Cd3BeS4 (space group P-43m)
functional: r²SCAN
mean Bader basin volume (Cd): 20.2 Å³
mean Bader basin volume (Be): 2.2 Å³
mean Bader basin volume (S): 28.6 Å³

trigonal Al2Ga2ScLa (space group P-3m1, No. 164)
functional: r²SCAN
remark: metallic, and in good metals electrons carry most of the heat
bulk over shear modulus: 1.39
longitudinal sound speed: 5.49 km/s
transverse sound speed: 3.33 km/s
mean sound speed: 3.68 km/s
Debye temperature: 399 K
minimum lattice thermal conductivity: 0.90 W/(m K)

orthorhombic NpTl3I8 (space group C222, No. 21)
functional: r2SCAN+U
states at the Fermi level per eV per atom of its element (Tl 6s): 0.37
states at the Fermi level per eV per atom of its element (Tl 6p): 0.085
states at the Fermi level per eV per atom of its element (Np 6d): 0.098
states at the Fermi level per eV per atom of its element (Np 5f): 0.11
states at the Fermi level per eV per atom of its element (I 5p): 0.31

orthorhombic Au2CaF8 (space group Pnnm, No. 58)
functional: r²SCAN
distance to the next valence band: 0.00 eV

triclinic NpAg2KBr8 (space group P-1, No. 2)
functional: HSE06
computed least direct gap: 0.52 eV

tetragonal IrRh9V2 (space group P4/mmm, No. 123)
functional: r²SCAN
mean Bader charge (V): 1.29 e
mean Bader charge (Rh): -0.27 e
mean Bader charge (Ir): -0.18 e

monoclinic YAM (Y4Al2O9) (space group P21/c, No. 14)
functional: r2SCAN shifted to the HSE06 gap
refractive index at 589 nm (at 4° from c): 1.82
refractive index at 589 nm (along b): 1.83
refractive index at 589 nm (nearly perpendicular to the bc plane): 1.84
measured: Y4Al2O9 (phase not stated): refractive index = 1.76 (sputtered film, visible range)

triclinic Ti8BaO16 (space group P-1, No. 2)
functional: HSE06
sizes of the largest moments within atomic spheres (Ti): 0.59 μB

orthorhombic RhSrO2 (space group Cmcm, No. 63)
functional: r²SCAN
unscreened plasma energy of free electrons: 3.07 eV
least unscreened plasma energy over polarisations: 0.45 eV
lowest plasmon: 2.42 eV
width of clear window above plasmon: 0.42 eV
sunlight absorbed by an opaque piece: 69 %
daylight through a 10 nm film: 89 %

trigonal Ni2MgPuAs2 (space group P-3m1, No. 164)
functional: r²SCAN
nearest neighbours (Ni–As): 2.38 Å
nearest neighbours (Mg–Ni): 2.67 Å
nearest neighbours (Pu–As): 2.99 Å

hexagonal TlMgY (space group P-62m, No. 189)
functional: r²SCAN
shear modulus: 45.1 GPa
Young's modulus: 108 GPa
Poisson ratio: 0.20
density: 6.94 g/cm³
hydrostatic bulk modulus: 59.7 GPa
universal anisotropy index: 0.22

Ca2PdAs2 (space group C2/m)
functional: r²SCAN
formation energy: -1.1 eV per atom